Calculated properties

tricopper silicide (Cu₃Si) (#139) / HSE06 / density of states N(E) averaged over approximately EF ± 0.2 eV: 0.185 states/eV per atom / average band velocity magnitude at EF: 11.14 10⁵ m/s
NbMn₄Pb (#216) / PBEsol / density of states N(E) averaged over approximately EF ± 0.2 eV: 1.201 states/eV per atom / spin polarisation near the Fermi level: 41.73 % / G_VRH: 62.86 GPa / Young's modulus (Voigt–Reuss–Hill average): 170.7 GPa / stiffness matrix element C11: 289.5 GPa / stiffness matrix element C12: 155.0 GPa
As₅P₃ (#156), +1% uniaxial strain along [11-20] / r2SCAN+rVV10 / density of states N(E) averaged over approximately EF ± 0.2 eV: 0.126 states/eV per atom
D022 VPt₃ (#139) / SOGGA11 / density of states N(E) averaged over approximately EF ± 0.2 eV: 1.002 states/eV per atom / average band velocity magnitude at EF: 2.872 10⁵ m/s / largest on-site spin moment: 0.000 μ_B [expt.: VPt3 (phase not stated): ordered moment = 1 μB (for V, 1.7 K, atomically ordered)]
CaSn₂ (#63) / r²SCAN (remark: doubtful) / density of states N(E) averaged over approximately EF ± 0.2 eV: 0.561 states/eV per atom
Ag₄Zn₂Al (#139) / vdW-DF-cx / density of states N(E) averaged over approximately EF ± 0.2 eV: 0.276 states/eV per atom
Hf₂ZrC₂ (#166) / r2SCAN-L / density of states N(E) averaged over approximately EF ± 0.2 eV: 0.502 states/eV per atom
CoPt₃Ni₄ (#123) / PBEsol+SOC / density of states N(E) averaged over approximately EF ± 0.2 eV: 1.475 states/eV per atom / largest on-site spin moment: 1.800 μ_B / largest absolute orbital contribution to an atom's magnetic moment: 0.078 μ_B